{"formula": "zinc-blende GaAs", "sg": "F-43m", "case": "vacancy of As next to interstitial H", "xc": "hybrid DFT (HSE06)", "remark": "v_As–H_i(-2) can rearrange into a lower defect; v_As–H_i can rearrange into a lower defect", "net spin moment (charge -2) [μB]": 0}